| Compound | Symmetry | System | expt. | Theory | Result |
|---|---|---|---|---|---|
| MgAs2O6 | #162 | -2.4% [11-20] uniaxial strain, lateral dimensions fixed | - | SevenNet-l3i5 (machine-learned potential) | minimum optical phonon frequency ω_min at the Γ point (imaginary modes negative) 170.6 cm⁻¹ |
| zirconium dialuminide | #191 | uniaxially strained by -1.5% along [1-100] | unstrained ZrAl2 (P63/mmc): density = 4.561 g/cm³ (X-ray density) | DFT (r2SCAN) | a-axis length 4.362 Å; c-axis lattice parameter 3.212 Å; ρ_calc 4.512 g/cm^3; average distance from each atom to its closest neighbor 2.669 Å; minimum distance from Zr to its nearest neighbors 2.972 Å; longest Zr bond length in the first coordination shell 3.212 Å |
| barium yttrium zinc selenide (BaY2ZnSe5) | #140 | - | - | DFT (r2SCAN) | hole eff. mass (directional harmonic avg.) 0.583 m_0 |
| TiAuZn2 | F-43m | - | - | DFT (LDA) | average DOS within approximately ±0.2 eV of the Fermi level 0.486 states/eV per atom; ⟨v_F⟩ 4.087 10⁵ m/s |
| CdHgSeTe | Pm | - | - | N12 | computed bandgap energy 0.00 eV |
| magnesium metaniobate | #12 | - | - | DFT (PBEsol) | minimum optical phonon frequency ω_min at the Γ point (imaginary modes negative) -74.69 cm⁻¹; ε_∞ (isotropic average) 4.470; orientationally averaged refractive index in the long-wavelength limit 2.114 |
| lithium barium silver antimonide (LiBa2AgSb2) | #187 | - | - | mTASK | hole eff. mass (directional harmonic avg.) 0.146 m_0 |
| RbPbSbBr2Cl4 | #5 | - | - | PET-MAD-S 1.6 (machine-learned potential) | volume 37.2 Å³/atom |
| Ga2PBi | #115 | constrained to the Ga2PSb lattice | - | DFT (LDA) | computed bandgap energy 0.00 eV |
| Ag2AuSF2 | #15 | - | - | DFT (PBEsol) | ρ_calc 8.129 g/cm^3; average distance from each atom to its closest neighbor 2.299 Å; a-axis length 6.002 Å; unit-cell parameter b 11.68 Å; c-axis lattice parameter 5.896 Å; β (conventional cell) 107.4 deg |
| intermetallic MgSc2Pd3 | #123 | - | - | hybrid DFT (HSE06) | minimum optical phonon frequency ω_min at the Γ point (imaginary modes negative) 81.67 cm⁻¹ |
| Hf3ZrCN3 | P3m1 | - | - | DFT (r2SCAN) | average DOS within approximately ±0.2 eV of the Fermi level 0.237 states/eV per atom |